compound; symmetry; system; theory; remark; binding energy E_b between the vacancy and the B interstitial (zero-point vibrations omitted, positive if binding is favourable) [eV]; B–vacancy binding energy (relative to interstitial B, positive for attraction, with r2SCAN ZPE correction) [eV]
Ni2Si; Pnma; B trapped at a vacancy of Si, B next to 9 Ni; r2SCAN+rVV10 on rescaled r2SCAN geometries; not checked against measurements; 3.08; 3.13
Pd2Si; P-62m; bound B–vacancy pair, with the vacancy on the Pd site,, most favorable of the nonequivalent Pd sites, B surrounded by 2 Si and 4 Pd atoms; r2SCAN+rVV10 on rescaled r2SCAN geometries; "not checked against measurements; a site further from the vacancy may bind it more"; -0.04; -0.04